conversion of adsorbed Hf(NH)Cl₄ to adsorbed Hf(HCl)NCl₃ on the Hf/N-terminated HfN(100) surface / optB88-vdW//rev-vdW-DF2 (remark: this method puts whole depositions too far uphill) / ΔE_r (each adsorbed species calculated separately): 2.33 eV
splitting of surface-bound N₂H₄ into surface-bound NH₂NH and H on the iridium (111) surface already carrying 1.9 cyclopentadienyl ligands per square nanometer, lateral cell area: 1.61 nm² / RPBE//rev-vdW-DF2 (remark: not checked against measurements; the layer has a lower arrangement that the search missed) / ΔE_r (each adsorbed species calculated separately): 0.11 eV
reaction Rh(C2H4)2(Cp)* + O* → Rh(C2H4)2* + cyclo[CH(O)CHCHCHCH]* on Rh(100) / rev-vdW-DF2 (remark: this method puts whole depositions too far uphill; an adsorbate's ring lies on the surface, and has nearly left its metal) / ΔE_r (each adsorbed species calculated separately): -0.45 eV
α-cristobalite SiO2(101) with 4.9 single silanols per nm², reaction O-SiH2(NEt2)* + O3 → O-SiH2(NEtCHMe-OOOH)* (oxidant's insertion; following O-H* + SiH2(NEt2)2 → O-SiH2(NEt2)* + HNEt2; the grafted Si is bonded to one O of the surface), 1.63 nm² cell / rev-vdW-DF2//r²SCAN+rVV10 (remark: not checked against measurements) / energy of reaction from isolated reactants to product, at the best site identified: -2.24 eV
surface reaction CHCCHCC_ads → CHCCCC_ads + H_ads on RuAl(110), Al/Ru termination / RPBE//rev-vdW-DF2 (remark: not checked against measurements) / ΔE_r (each adsorbed species calculated separately): 0.74 eV
HCOOH* dissociation to HCO* + OH* on Ru(10-15) with 1.8 acac/nm² preadsorbed, 1.69 nm² cell, acac: acetylacetonate / RPBE//rev-vdW-DF2 (remark: not checked against measurements) / ΔE_r (each adsorbed species calculated separately): -1.00 eV
reaction Pt(CH2)(CH3)2(Cp)* → Pt(CH3)2(Cp)* + CH2* on Pt(111) / RPBE//rev-vdW-DF2 (remark: this method puts whole depositions too far uphill; an adsorbate's ring lies on the surface, and has nearly left its metal) / ΔE_r (each adsorbed species calculated separately): -0.56 eV
CH₃CHCH₂* → CH₃CHCH* + H* on the Sc/Si-terminated ScSi(010) surface (lattice constants c < a < b) / rev-vdW-DF2 (remark: not checked against measurements) / ΔE_r (each adsorbed species calculated separately): -0.01 eV
surface reaction CH₂NC_ads → CH₂_ads + CN_ads on Mo₅Si₃(110), Si termination / optB88-vdW//rev-vdW-DF2 (remark: not checked against measurements) / ΔE_r (each adsorbed species calculated separately): -0.51 eV
Ge(100)-(2×1) surface with one OH and one H per dimer (all OH on the same side of the dimer row), etch step (*Ge)2(*GeH)Ge(OH) + HBr(g) → (*Ge)(*GeH)GeBr(OH) + *GeH (HBr breaking the Ge-Ge back bond), Ge with initial-state bonds to O at 1.80 Å and to Ge at 2.44, 2.45 and 2.52 Å, 2.44 Å bond cleaving, in a 1.28 nm² cell / rev-vdW-DF2//r²SCAN+rVV10 (remark: not checked against measurements) / ΔE_rxn from isolated reactants to product: -0.40 eV
reaction SiH3CH3* → CH3* + SiH3* on Si-terminated tetragonal MoSi2(112) precovered with 3.6 (Cp) per nm², lateral cell area: 1.65 nm² / r²SCAN+rVV10//rev-vdW-DF2 (remark: not checked against measurements; the layer rearranges into a higher form than its reference, and a lower one may exist; the search may have missed a lower arrangement of the layer) / ΔE_r (each adsorbed species calculated separately): -0.22 eV
cyclo[CH₂CH₂CH₂CH₂CHCH]* → cyclo[CH₂CH₂CH₂CHCHCH]* + H* on Si/Ti-terminated Ti₅Si₃(0001) / RPBE//rev-vdW-DF2 (remark: not checked against measurements; the program warned about an electronic state) / ΔE_r (each adsorbed species calculated separately): -0.93 eV
reaction Al(acac)I2* → Al(acac)I* + I* on Al-terminated Ni2Al3(10-11), acac: acetylacetonate / rev-vdW-DF2 (remark: this method puts whole depositions too far uphill) / ΔE_r (each adsorbed species calculated separately): -0.65 eV
reaction Ti(N(CH3)2)3(Cp)* → Ti(CH3NCH2)(N(CH3)2)2(Cp)* + H* on Si/Ti-terminated C54-TiSi2(131) (axes a < b < c) / rev-vdW-DF2 (remark: this method puts whole depositions too far uphill; an adsorbate's ring lies on the surface, and has nearly left its metal; a bond is so stretched that an adsorbate may be little more than its pieces) / ΔE_r (each adsorbed species calculated separately): -0.46 eV
the reaction RhCl2* → RhCl* + Cl* on Al/Rh-terminated RhAl(110) precovered with 7.9 CH per nm², 1.01 nm² cell / optB88-vdW//rev-vdW-DF2 (remark: this method puts whole depositions too far uphill; the surface itself rearranges; the search may have missed a lower arrangement of the layer) / ΔE_r (each adsorbed species calculated separately): 0.26 eV
the reaction AlH3Cl* → AlH2Cl* + H* on Al/Cu-terminated θ-CuAl2(101) / rev-vdW-DF2 (remark: this method puts whole depositions too far uphill) / ΔE_r (each adsorbed species calculated separately): -0.37 eV
bare Si(111)-(2×2) surface with adatoms, reaction SbCl3(g) → SbCl2* + Cl* (dissociative adsorption; SbCl2 goes to the Si rest atom and Cl to the Si adatom) at an adatom and the nearest rest atom (bare Si and bare Si), lateral cell area of 1.54 nm² / RPBE//r²SCAN+rVV10 (remark: not checked against measurements; other bonds change too) / energy of reaction, from isolated reactants to product: -1.09 eV
the reaction Co(tmeda)(C2H4)* → Co(C2H4)* + tmeda* on Co(0001), tmeda: tetramethylethylenediamine / optB88-vdW//rev-vdW-DF2 (remark: this method puts whole depositions too far uphill) / ΔE_r (each adsorbed species calculated separately): 0.10 eV
glassy La₂Si₂O₇, reaction Si-O + NH3 → Si-NH2 + H-O of one molecule with one Si-O bond, single typical site, bond length 1.61 Å, target Si coordination: 4 O, leaving O coordination: 1 Si and 2 La, angles to the bond at O: 95°, 139° / r²SCAN+rVV10 (remark: this method missed its lab check on reaction energies; a learned potential made the glass; other bonds change too; the search is unsure in glasses with a metal; the attacked bond doesn't fully break) / product-state energy with the free molecule plus empty glass as the zero of energy (negative = more stable): 0.80 eV